[r2SCAN+U+rVV10] rhombohedral K4MnBr6 in R-3c: density-of-states mass of conduction electrons = 0.39 mₑ, effective density of states in the conduction band at 300 K = 6.2e+18 per cm³, E(next same-spin CB) − E(lowest CB) = 0.18 eV, hole effective mass mh* = 3.7 mₑ, density of states effective mass of holes = 6.9 mₑ, valence band effective density of states Nv at 300 K = 4.5e+20 per cm³
[r2SCAN+rVV10] C10H10N8O6S in C2/c: density-of-states mass of conduction electrons = 4.2 mₑ, effective density of states in the conduction band at 300 K = 2.2e+20 per cm³, energy offset of the second conduction band from the first = 0.00 eV, hole effective mass mh* = 41 mₑ, density of states effective mass of holes = 23 mₑ, valence band effective density of states Nv at 300 K = 2.8e+21 per cm³
[DFT-r2SCAN] monoclinic Sr2ScNbO6 in P2_1/c: density-of-states mass of conduction electrons = 1.4 mₑ, effective density of states in the conduction band at 300 K = 4e+19 per cm³, energy offset of the second conduction band from the first = 0.00 eV, hole effective mass mh* = 3.7 mₑ, density of states effective mass of holes = 10 mₑ, valence band effective density of states Nv at 300 K = 7.9e+20 per cm³
[r2SCAN+U] monoclinic Sr2MnWO6 in C2/m: density-of-states mass of conduction electrons = 3.2 mₑ, effective density of states in the conduction band at 300 K = 1.5e+20 per cm³, E(next same-spin CB) − E(lowest CB) = 0.15 eV, hole effective mass mh* = 5.9 mₑ, density of states effective mass of holes = 10 mₑ, valence band effective density of states Nv at 300 K = 8.3e+20 per cm³